Calculated properties

[DFT (PBEsol)] Zr2MoTiSi4 (Pm, #6): average DOS within approximately ±0.2 eV of the Fermi level = 0.569 states/eV per atom, VRH shear modulus G = 94.64 GPa, Young's modulus (Voigt–Reuss–Hill average) = 238.6 GPa, Poisson's ratio (Hill) = 0.261, polycrystalline longitudinal sound velocity = 7.102 km/s, isotropic aggregate VS = 4.041 km/s
[r2SCAN+SOC] ZrTiZn2Si4 (P4mm, #99), in the ZrTiCu2Si4 lattice: average DOS within approximately ±0.2 eV of the Fermi level = 0.309 states/eV per atom
[r2SCAN+rVV10+SOC] SnGe7 (I-42m, #121): average DOS within approximately ±0.2 eV of the Fermi level = 0.010 states/eV per atom
[DFT (PBEsol)] SrPdAs (P6_3/mmc, #194): average DOS within approximately ±0.2 eV of the Fermi level = 0.712 states/eV per atom
[hybrid DFT (HSE06)] YTiIrZn (F-43m), on the lattice of YScIrZn: average DOS within approximately ±0.2 eV of the Fermi level = 0.375 states/eV per atom, average Fermi velocity = 3.540 10⁵ m/s
[HISS+SOC] LuZr3 (P-6m2, #187): average DOS within approximately ±0.2 eV of the Fermi level = 0.718 states/eV per atom, average Fermi velocity = 3.427 10⁵ m/s
[TM] YMg5 (P6/mmm): average DOS within approximately ±0.2 eV of the Fermi level = 0.554 states/eV per atom
[HSE12] L12 Ni3Sn, +3% (001) biaxial strain: average DOS within approximately ±0.2 eV of the Fermi level = 0.276 states/eV per atom, average Fermi velocity = 3.128 10⁵ m/s, total energy per atom referenced to zero strain = 16.28 meV/atom, average of the two in-plane principal stresses (tension taken as positive) = 6.456 GPa
[r2SCAN+rVV10] Sc3Pd2Ru (P4/mmm): average DOS within approximately ±0.2 eV of the Fermi level = 0.518 states/eV per atom
[SCAN] Cu2In (Fd-3m, #227) (remark: doubtful: the average over energy may be far from the value at the Fermi level itself, and can even change the other way): average DOS within approximately ±0.2 eV of the Fermi level = 0.222 states/eV per atom
[HSEsol] Zr3NbGa2C2 (P3m1, #156), in the Zr3NbAl2C2 lattice: average DOS within approximately ±0.2 eV of the Fermi level = 0.248 states/eV per atom
[hybrid DFT (HSE06)] CaPt2GaGe (I4mm): average DOS within approximately ±0.2 eV of the Fermi level = 0.442 states/eV per atom
[DFT (LDA)] Ti2Pt2NiCuAl2 (P-4m2, #115), -3% uniaxial deformation along [001]: average DOS within approximately ±0.2 eV of the Fermi level = 0.645 states/eV per atom
[DFT (PBEsol)] BaAgGa3 (I4mm), +0.8% biaxial strain in the (001) plane: average DOS within approximately ±0.2 eV of the Fermi level = 0.428 states/eV per atom, total energy per atom referenced to zero strain = 0.526 meV/atom, average of the two in-plane principal stresses (tension taken as positive) = 0.579 GPa
[hybrid DFT (HSE06)] HfZrMn4 (F-43m, #216), +0.5% uniaxial deformation along [110]: average DOS within approximately ±0.2 eV of the Fermi level = 0.679 states/eV per atom, spin polarisation in the vicinity of the Fermi level = -39.20 %, largest local magnetic moment (spin contribution) = 3.825 μB
[DFT (PBEsol)] Sr2AgZn (Amm2, #38): average DOS within approximately ±0.2 eV of the Fermi level = 0.672 states/eV per atom, average Fermi velocity = 4.303 10⁵ m/s, VRH shear modulus G = 12.60 GPa, Young's modulus (Voigt–Reuss–Hill average) = 33.04 GPa, intraband plasma frequency ωp (isotropic average) = 3.927 eV, direction-averaged ρλ = 18.72 10⁻¹⁶ Ω m²